Computed values

At the DFT-r2SCAN level, the (001) ZrCo2Si2 surface in No. 139 (spin polarization neglected) shows an E_surf of 2.18 J/m2. At the r²SCAN+rVV10 level, P63mc PbI2(0001) [4H polytype] on I-42d CuBSe2(103) shows a work of separation of 0.218 J/m2, a shortest interfacial contact distance of 2.66 Å and an interfacial dipole energy of -0.469 eV. At the DFT-r2SCAN level, YCo2B2 in No. 139 shows an incompressibility of 155 GPa. According to r²SCAN+rVV10, Pt(001) on La-ended La2SiO5(010) (X1 oxyorthosilicate structure) (remark: this method failed a lab check: a work of adhesion's change between two substrates) has a work of separation of 1.22 J/m2, a W_adh (upper limit 2 × metal surface energy) of 1.22 J/m2 and a contact angle of 121 degrees. According to r²SCAN+rVV10 with HSE06 band edges, F-43m AlAs(110) on P-4m2 Ga2AsP(100) [zincblende (110)] has an E_v(AlAs) - E_v(Ga2AsP) of -0.363 eV and an E_c(AlAs) - E_c(Ga2AsP) of -0.143 eV. At the r²SCAN+rVV10 level, MgGeN2(010) (Pna2_1)/ScAl3N4(010) (Cm) [wurtzite (11-20)] shows a work of separation of 4.11 J/m2, a shortest interfacial contact distance of 1.87 Å and an interfacial dipole energy of 0.529 eV. According to r²SCAN+rVV10, Fm-3m BaF2(111) on R3m KBrO3(11-20) has a work of separation of 0.431 J/m2, a shortest interfacial contact distance of 2.64 Å and an interfacial dipole energy of -0.262 eV. According to r²SCAN+rVV10, SrTiO3(110) (Pm-3m)/CuGaSe2(110) (I-42d) has a work of separation of 1.06 J/m2, a shortest interfacial contact distance of 1.89 Å and an interfacial dipole energy of -1.21 eV. According to r²SCAN+rVV10, Fm-3m Ag(111) on P63/mmc Cr2AlC(0001) has a work of separation of 3.45 J/m2, a shortest interfacial contact distance of 2.82 Å and a Φ(Ag) − Φ(Cr2AlC) of -0.151 eV. At the HSE06 + SOC level, Si0.875Sn0.125/Si0.90625Ge0.09375 on Si(001) shows an E_c(Si0.90625Ge0.09375) - E_c(Si0.875Sn0.125) of 0.0577 eV, an E_v(Si0.875Sn0.125) - E_v(Si0.90625Ge0.09375) of 0.389 eV, a calculated E_g(Si0.875Sn0.125) of 0.600 eV and a calculated E_g(Si0.90625Ge0.09375) of 1.05 eV. At the a dielectric-dependent hybrid + SOC level, the BaTiO3–KTaO3 heterointerface (substrate: Y0.5Bi0.5ScO3(001)) shows an E_v(BaTiO3) - E_v(KTaO3) of 0.424 eV, a calculated E_g(BaTiO3) of 3.20 eV and a calculated E_g(KTaO3) of 3.78 eV. At the r²SCAN+rVV10 with HSE06 band edges level, Pnma Ni2Si(100) on F-43m BAs(110) (remark: this method failed a lab check: a barrier's change between two metals on one substrate) shows an E_c − E_F at the interface of 1.34 eV and an E_F − E_v at the interface of 0.412 eV. At the DFT-r2SCAN level, KBeAs in No. 194 shows a heat of formation of -0.54 eV per atom. At the DFT-r2SCAN level, ScZrTiOs3 in I4/mmm shows a V/N of 16.1 A^3/atom. At the r²SCAN+rVV10 level, PtIn2(111) (Fm-3m)/AlN(10-10) (P6_3mc) shows a shortest interfacial contact distance of 2.18 Å and an interfacial dipole energy of 0.152 eV. According to r²SCAN+rVV10 with HSE06 band edges, NaCl(100) (Fm-3m) deposited on MgH2(100) (P4_2/mnm) has an E_v(NaCl) - E_v(MgH2) of -1.25 eV and an E_c(NaCl) - E_c(MgH2) of 0.557 eV. According to r²SCAN+rVV10, GdTaO4(010) (P2/c)/CaMg2N2(0001) (P-3m1) has a work of separation of 0.779 J/m2, a shortest interfacial contact distance of 2.01 Å and an interfacial dipole energy of 0.792 eV. At the r²SCAN+rVV10 level, Fm-3m TaN(100) on Fm-3m Cu(111), fit 2 shows a work of separation of 2.27 J/m2, a shortest interfacial contact distance of 2.18 Å and a Φ(TaN) − Φ(Cu) of -1.83 eV. At the DFT-r2SCAN level, NaSi5N7 in No. 186 shows an incompressibility of 233 GPa. At the DFT-r2SCAN level, NH4Li3CaLu3BeF17 in No. 146 shows a heat of formation of -3.29 eV per atom. According to r²SCAN+rVV10, W(100) (Pm-3n)/Nb3Pt(110) (Pm-3n), lattice match 4 has a work of separation of 5.27 J/m2, a shortest interfacial contact distance of 2.49 Å and a Φ(W) − Φ(Nb3Pt) of 0.343 eV. At the r²SCAN+rVV10 level, RbCl(100) (Fm-3m)/InBr(010) (Cmcm), lattice match 2 shows a work of separation of 0.191 J/m2, a shortest interfacial contact distance of 3.48 Å and an interfacial dipole energy of -0.314 eV. At the r²SCAN+rVV10 level, P-3m1 ZrS2(0001) on C2/m AlNbO4(20-1), fit 2 shows a work of separation of 0.186 J/m2, a shortest interfacial contact distance of 2.81 Å and an interfacial dipole energy of -0.157 eV. At the r²SCAN+rVV10 level, NaCl(110) (Fm-3m)/Se(10-10) (P3_121) shows a work of separation of 0.205 J/m2, a shortest interfacial contact distance of 3.13 Å and an interfacial dipole energy of 0.0883 eV. At the r²SCAN+rVV10 level, ZnSb2O6(101) (P4_2/mnm)/InTaO4(010) (P2/c) shows a work of separation of 1.26 J/m2, a shortest interfacial contact distance of 1.97 Å and an interfacial dipole energy of 0.312 eV. According to r²SCAN+rVV10 with HSE06 band edges, ScN(100) (Fm-3m) deposited on Nb2O5(111) (C2/c) has an E_v(ScN) - E_v(Nb2O5) of 2.76 eV and an E_c(ScN) - E_c(Nb2O5) of -0.420 eV. At the r²SCAN with HSE06 band edges level, Cu in contact with Ge(110) shows an E_c − E_F at the interface of 0.564 eV and an E_F − E_v at the interface of 0.0882 eV. As measured, Cu on Ge has a Schottky barrier for electrons of 0.48 eV (300 K, n-type). According to r²SCAN+rVV10 with HSE06 band edges, a TaO2(100) (P4_2/mnm) contact on MgI2(01-11) (P-3m1), lattice match 3 (remark: this method failed a lab check: a barrier's change between two metals on one substrate) has an E_c − E_F at the interface of 1.99 eV and an E_F − E_v at the interface of 2.15 eV. At the r²SCAN+rVV10 level, Cu(100) (Fm-3m)/NaCl(100) (Fm-3m) shows a shortest interfacial contact distance of 2.83 Å and an interfacial dipole energy of 1.32 eV. According to DFT-r2SCAN, Ti8Pt5Be11 in No. 25 has a calculated band gap E_g of 0.00 eV. According to DFT-r2SCAN, the (131) surface of HoNi4Al in Cmmm (no spin) has an E_surf of 2.00 J/m2. According to r²SCAN+rVV10, P21/m TiS3(001) on Ia-3 In2O3(100) has a shortest interfacial contact distance of 1.58 Å.